InO (P41212) was studied in HLE17, where its theoretical lowest direct band-gap energy E_dir equals 3.110 eV.
trigonal Mo2SSeTe2 (P3m1) was studied in evGW@r2SCAN, where its theoretical lowest direct band-gap energy E_dir equals 1.483 eV.
Within OFR2, RbPbRhF6 (F-43m) is found to have a theoretical lowest direct band-gap energy E_dir of 2.037 eV.
tetragonal HfZrO4 (I4_1/a) (-0.5% (001) biaxial strain) was studied in r2SCAN, where its theoretical lowest direct band-gap energy E_dir equals 4.932 eV.
Within r2SCAN50, α-WO3 (P4/nmm) (sheared by +6.75% between the [100] and [001] axes) is found to have a theoretical lowest direct band-gap energy E_dir of 4.725 eV. In the lab, unstrained WO3 (P21/c) shows a smallest direct gap of 3.5 eV (direct optical gap, photoelectrochemical).
Within r2SCAN-L, trigonal SnPt2SSe5 (P3m1) is found to have a theoretical lowest direct band-gap energy E_dir of 0.952 eV.
Within HSE06, rhombohedral MgHg3S4 (R3m) (-1% uniaxial strain parallel to [1-100]) is found to have a theoretical lowest direct band-gap energy E_dir of 0.953 eV, an E_strained − E_unstrained of 0.416 meV atom⁻¹ and an applied uniaxial stress (σ > 0 for tension) of -0.508 GPa.
Within r2SCAN+D3(BJ), monoclinic C5H4F2OS2 (C2/c) is found to have a theoretical lowest direct band-gap energy E_dir of 3.586 eV.
Within r2SCAN, monoclinic C6H2Cl2O4 (P2_1/c) is found to have a theoretical lowest direct band-gap energy E_dir of 1.224 eV.
triclinic Nb3VO10 (P1) (-0.8% (001) biaxial strain) was studied in HSE06, where its theoretical lowest direct band-gap energy E_dir equals 3.556 eV.
Al5GaN5As (P1) (-2.4% biaxial strain in the (001) plane) was studied in HSE06, where its theoretical lowest direct band-gap energy E_dir equals 2.190 eV, its directionally averaged hole effective mass (harmonic mean) equals 0.753 mₑ, its E_strained − E_unstrained equals 13.63 meV atom⁻¹ and its direction-averaged in-plane stress σ_ip (positive for tension) equals -7.659 GPa.
trigonal InGa5AsSb5 (P3m1) was studied in B1WC, where its theoretical lowest direct band-gap energy E_dir equals 0.816 eV.
Within SCAN, tetragonal MgPb5O6 (P4mm) (external pressure of 3 GPa) is found to have a theoretical lowest direct band-gap energy E_dir of 2.199 eV.
monoclinic RhSnTe (P2_1/c) was studied in r2SCAN, where its theoretical lowest direct band-gap energy E_dir equals 0.473 eV.
Within HSE12s, trigonal Cd2Mg4S3Se3 (P3m1) is found to have a theoretical lowest direct band-gap energy E_dir of 2.571 eV.
Zn3SeTe2 (C222) (+1.5% biaxial strain in the (001) plane) was studied in HSE06, where its theoretical lowest direct band-gap energy E_dir equals 0.993 eV, its directionally averaged hole effective mass (harmonic mean) equals 0.278 mₑ, its E_strained − E_unstrained equals 2.882 meV atom⁻¹ and its direction-averaged in-plane stress σ_ip (positive for tension) equals 1.364 GPa.
Within r2SCAN0, LiCuBi2Se4 (P2/m) is found to have a theoretical lowest direct band-gap energy E_dir of 1.866 eV.
Within DD-PBE0, tetragonal K2O (P4_2/mnm) is found to have a theoretical lowest direct band-gap energy E_dir of 2.783 eV.
tetragonal Sr2CoH5 (I4mm) (cell parameters taken from Sr2IrH5) was studied in PBE0, where its theoretical lowest direct band-gap energy E_dir equals 1.792 eV.
Bi4SSeTe4 (R3m) (-2% uniaxial strain along [11-20]) was studied in r2SCAN+rVV10, where its theoretical lowest direct band-gap energy E_dir equals 0.326 eV.
Within PBEsol, monoclinic BaSrLaBiO6 (Cm) is found to have a theoretical lowest direct band-gap energy E_dir of 2.088 eV.
rhombohedral CdSc2SnO6 (R3) (+0.5% uniaxial strain parallel to [0001]) was studied in PBEsol, where its theoretical lowest direct band-gap energy E_dir equals 2.645 eV.
Within RS-DDH, monoclinic C10H24P2O4 (C2/m) (+2% [001] uniaxial strain, lateral dimensions fixed) is found to have a theoretical lowest direct band-gap energy E_dir of 7.160 eV.
Within DD-r2SCANH, monoclinic ZnN6 (C2) (-1% (001) biaxial strain) is found to have a theoretical lowest direct band-gap energy E_dir of 6.807 eV.